the reaction Rh(cod)(Cp)* → Rh(cyclo[CCH2CH2CHCHCH2CH2CH])(Cp)* + H* on Rh(100) (cod: 1,5-cyclooctadiene) was studied in optB88-vdW//rev-vdW-DF2 (remark: the same calculation in rev-vdW-DF2 missed its lab check; only an estimate, as no saddle converged), where its activation energy from the adsorbed reactant equals 0.53 eV and its transition-state energy referenced to the vapor-phase reactant equals -1.42 eV.